At the SevenNet-l3i5 (machine-learned potential) level, LaTiGe$_{2}$ [Cmcm] shows a shear modulus (Hill average) of 26.49 GPa, a Young's modulus (Hill average) of 71.67 GPa, a Poisson's ratio (Hill average) of 0.353, a longitudinal speed of sound in a polycrystal of 4.322 km/s, a transverse speed of sound in a polycrystal of 2.060 km/s and an elastic Debye temperature of 245.9 K.